DFT results

Crystal & Symmetry & System & Functional & Remark & Result \\
\hline
orthorhombic RhSi & #62 & randomly distributed Si vacancies, c = 6.0/100 per lattice site, or 12% relative to Si sites only & PBEsol & a cell changed shape, which a film might not allow & rms displacement u_rms of atoms from their lattice sites 0.12 Å; largest principal strain against the perfect crystal at equal volume (in any cell, uncertain by up to 2 points) 4.0 % \\
the gas-phase reaction Ru(EtCp)2 + H2 → Ru(EtCp)H + EtCpH & - & - & transition-state theory on ωB97M(2)//PBE0-D3(BJ) & not checked against measurements; the saddle lies below the separated products; far from the other functionals; oxidative addition wasn't searched & log10 of the reaction frequency per molecule (s⁻¹) in 100 Pa of co-reactant at 200 °C -31.0; log10 of the reaction frequency per molecule (s⁻¹) in 100 Pa of co-reactant at 300 °C -23.6; log10 of the reaction frequency per molecule (s⁻¹) in 100 Pa of co-reactant at 400 °C -18.4 \\
polar orthorhombic (Pca21) Hf0.5Zr0.5O2 with Ce on 6.25% of the cation sites & - & (001) film at -3% biaxial strain, one quasi-random Hf15Zr15Ce2O64 cell, single domain, axis 1 the long one and 3 along the polarization as counted from fluorite & r2SCAN & not checked against measurements & e31 piezoelectric coefficient -0.67 C/m²; e32 piezoelectric coefficient -1.75 C/m²; e15 piezoelectric coefficient 0.05 C/m²; e24 piezoelectric coefficient 0.88 C/m² \\
the reaction CH3C(CH)CH3* → CH3C(C)CH3* + H* on Ru(10-11) & - & - & rev-vdW-DF2 & not checked against measurements & ΔE of reaction with adsorbates at infinite separation -0.58 eV \\
SiHCl3* → SiCl3* + H* on the Si-terminated C54-TiSi2(111) surface & - & - & harmonic transition-state theory on r2SCAN+rVV10//rev-vdW-DF2 & the same calculation in rev-vdW-DF2 missed its lab check on barriers; an earlier saddle may be higher; only an estimate, as no saddle converged & log10 of the reverse rate constant in s⁻¹ at 300 °C, per site at unit coverages 6.8; log₁₀ of the surface reaction probability per collision from the gas phase at 300 °C -0.8 \\
amorphous Si2N2O slab bearing NH2 (1.7 nm⁻²), OH (3.4 nm⁻²) and NH (3.4 nm⁻²) & - & reaction N-H* + Si3H8 → N-SiH(SiH3)2* + H2, surface cell area 1.18 nm² & optB88-vdW//r2SCAN+rVV10 & not checked against measurements; its edge-sharing tetrahedra may be unusually reactive; one patch of a glass that a learned potential made; the slab has a lower form & energy change of reaction from isolated reactants to adsorbed products -0.85 eV; reaction energy to the fully separated products, referenced to the separated reactants -0.79 eV; by-product desorption energy 0.06 eV \\
isolated system of one neutral phosphorus atom and one neutral silver atom & - & zero of energy at infinitely separated atoms, lowest electronic state obtained & scalar-relativistic LDA & not checked against measurements & potential energy of interaction with the atoms 0.6 Å apart 741.1 eV; potential energy of interaction with the atoms 0.7 Å apart 452.5 eV; potential energy of interaction with the atoms 0.8 Å apart 279.2 eV; potential energy of interaction with the atoms 0.9 Å apart 167.9 eV; potential energy of interaction with the atoms 1 Å apart 101.9 eV; potential energy of interaction with the atoms 1.1 Å apart 62.43 eV \\
Zr3Al & Pm-3m & averaged over orientations, single crystal with fully diffuse surfaces & r2SCAN with spin–orbit coupling + a Boltzmann size-effect model & not checked against measurements; its bulk resistivity comes from a calculation that missed its lab check & resistivity at 295 K for a film thickness of 5 nm 50.0 micro-ohm cm; resistivity at 295 K for a film thickness of 10 nm 42.7 micro-ohm cm; resistivity at 295 K for a film thickness of 20 nm 39.2 micro-ohm cm; resistivity at 295 K for a film thickness of 50 nm 37.3 micro-ohm cm \\
Co at the coincidence interface of Ru(0001) with N-terminated wurtzite AlN(000-1) & - & substituting on the most open Ru site, one solute atom per 0.76 nm², matched at 4:3 surface cells, rotated by 30°, AlN strained by 0.5% and 0.5% & r2SCAN & not checked against measurements; an idealized interface, with no sites tried inside the AlN & energy change on moving the solute from a substitutional site in bulk Ru to the segregation site -0.41 eV \\
a 3-atom Co cluster on bare TiC(100) & - & lowest form found, unreacted with the surface & r2SCAN+rVV10 & this method missed its lab check & energy per atom to break the cluster up completely into isolated adatoms on the surface 0.70 eV; energy cost of splitting off one atom as an isolated adatom 1.21 eV; binding energy per atom relative to free atoms (positive = bound) 3.66 eV \\
gaseous SiEt(OMe)2⁺ & - & singlet, cation of: ethyldimethoxosilicon & ωB97X-D3(BJ) & - & Si Hirshfeld charge 0.76 e; ethyl group Hirshfeld charge q(Et) 0.16 e; Hirshfeld charge on each methoxy ligand 0.04 e \\
Rh(111) + adatom & - & reaction Rh(hfac)2* → Rh(hfac)2(g) at the added Rh atom (originally bonded to 3 Rh), 1.55 nm² supercell & RPBE//r2SCAN+rVV10 & not checked against measurements; crowded by its periodic images; its electronic state is in doubt; r2SCAN+rVV10's magnetism here may be an artefact & etch product desorption energy -0.40 eV \\